NaAuO2 (sodium aurate) (space group No. 63), at a temperature of 300 K by r2SCAN meta-GGA => cubic forces at classical thermal displacements percent of harmonic 15, four phonon percent of heat carrying phonons scattering 20, tunnelling percent of conductivity 5